{"compound": "Fe5Li9O14", "space_group": "C2, monoclinic", "method": "r2SCAN+U", "heat of formation [eV/atom]": -1.9}
{"compound": "Fe6LiGe6", "space_group": "P6/mmm, hexagonal", "method": "r²SCAN", "theoretical density [g/cc]": 7.31, "signed distance to the hull of all other phases (positive above) [meV atom⁻¹]": 2, "E_coh per atom [eV/atom]": 4.16, "total DOS at the Fermi energy [per eV per atom]": 0.41, "expt.": "Fe6LiGe6 (hexagonal, P6/mmm): density = 7.21 g/cm³ (directly measured, not X-ray density)"}
{"compound": "KBaMnIO6", "space_group": "F-43m", "method": "r2SCAN+U", "largest local moment [Bohr magnetons]": 4.21, "saturation magnetisation μ_0M_s [T]": 0.00, "energy by which FM order is favored over the best competing order [meV per magnetic atom]": -42}
{"compound": "YCaH5", "space_group": "P4/mmm, tetragonal", "method": "r2SCANh", "calculated energy band gap [eV]": 0.2}
{"compound": "trigonal yttrium oxysulfide", "method": "r2SCAN+rVV10", "net magnetization [μB per atom]": 0.0}
{"compound": "IrThAs", "space_group": "Pnma, orthorhombic", "system": "no spin", "method": "PBE", "heat of formation [eV/atom]": -1.1}
{"compound": "ZrGeO4", "space_group": "I41/a", "method": "r2SCAN+rVV10", "net magnetization [μB per atom]": 0.0}
{"compound": "Co2F7", "space_group": "Cm, monoclinic", "method": "r2SCAN+U", "remark": "the magnetic order is undecided", "largest local moment [Bohr magnetons]": 3.27, "saturation magnetisation μ_0M_s [T]": 0.00, "energy by which FM order is favored over the best competing order [meV per magnetic atom]": -99}
{"compound": "Mo2LiN3", "space_group": "P63/mmc, hexagonal", "method": "r²SCAN", "mean atomic volume [Å³/atom]": 10}
{"compound": "MnF4", "space_group": "Cmce", "method": "HSE06", "lowering of the HSE06 energy gap when all spins are set parallel [eV]": 0.70, "Eg (HSE06, FM) [eV]": 2.22}
{"compound": "TlCoCl3", "space_group": "P63/mmc", "method": "r2SCAN+U+rVV10", "heat of formation [eV/atom]": -1.1}
{"compound": "AuCsO2", "space_group": "Pnma, orthorhombic", "method": "PBE", "theoretical density [g/cc]": 5.67, "signed distance to the hull of all other phases (positive above) [meV atom⁻¹]": 13, "E_coh per atom [eV/atom]": 3.31}